Computed values

When an added F atom (bonded to 1 Si at 1.62 Å; 0.3 Å into the amorphous InGaZnO4 from the interface) at an O vacancy with added H and F (charge +2; 0.9 Å into the amorphous InGaZnO4 from the interface) in a stack of a-SiO2/a-InGaZnO4 stack (model 2) is calculated with HSE06 (remark: one small model of the interface), the fluorine partial atomic charge (IAO scheme, ground state) is -0.50 e.